DFT results

[DFT (PBEsol)] Cd5 O1 Te4 in I-4m2, no. 119: B_0 = 48 GPa
[SevenNet-l3i5 (machine-learned potential)] Cd1 Pt3 in P4/mmm, no. 123: mean atomic volume = 17 Å^3/atom